According to LAK, orthorhombic Hf2ZrTiSi4 (space group Pmm2, #25) (remark: doubtful: it includes the strain energy of another functional's geometry) has a formation energy of -0.38 eV/atom.
According to DFT (PBE), monoclinic AuCu2Sn3 (space group Cm, #8) (-1.5% isotropic strain within the (001) plane) has a density of states within about 0.4 eV of the Fermi level of 0.375 states/eV per atom, an energy relative to the unstrained cell of 3.215 meV/atom and a mean in-plane stress, positive in tension of -1.768 GPa.
According to DFT (PBEsol), rhombohedral RhCo (space group R-3m, #166) (-2% isotropic strain within the (11-20) plane) has a magnetic moment of 0.86 μB/atom.
At the PET-OMat-S (machine-learned potential) level, a nanosheet of TiReS2Se2 shows a formation energy of -0.79 eV/atom.